Calculated properties

r2SCAN predicts that the (21-31) surface of LiAc2Rh3 in R-3m has a γ_surf of 0.96 J/m2.